Calculated properties

Formula	Case	Theory	Remark	Result
Cl at the coincidence interface of Ru(0001) with N-terminated WC-type TaN(0001)	one solute atom per 1.01 nm², matched at 16:13 surface cells, rotated by 13.9°, TaN strained by 2.2% and 2.2%	DFT-r2SCAN	not checked against measurements; an idealized interface, with no sites tried inside the TaN; the fracture surfaces are metastable	surface segregation energy, substitutional solute in bulk Ru to the Ru fracture surface, negative if bound -6.35 eV
Ni at the (10-13)[1-210] symmetric tilt grain boundary in hcp Ru	one solute atom per 0.67 nm²	DFT-r2SCAN	not checked against measurements; the host has moments that may be an artifact	surface binding energy of the solute relative to a substitutional site in bulk Ru, negative for binding, for the site inherited from the cleaved boundary -0.65 eV
F at the coincidence interface of Ru(0001) with β-Si$_3$N$_4$(0001)	1 solute per 1.58 nm², 25:3 surface unit cell match, twist angle 30°, Si$_3$N$_4$ strain 2.6% and 2.6%	DFT-r2SCAN	not checked against measurements; an idealized interface, with no sites tried inside the Si3N4; the fracture surfaces are metastable; includes a transfer of charge that parted faces wouldn't have	surface segregation energy, substitutional solute in bulk Ru to the Si$_3$N$_4$ fracture surface, negative if bound -6.53 eV
Mo at the coincidence interface of Ru(0001) with two sheets of graphene	1 solute atom/0.82 nm², supercell matching 13:16 surface cells, rotation θ = 13.9°, ε(graphene) = -1%, -1%	r2SCAN+rVV10	not checked against measurements; an idealized interface, with no sites tried inside the graphene	free-surface segregation energy from a substitutional site in bulk Ru (negative if bound) (solute on the graphene fracture surface) 5.86 eV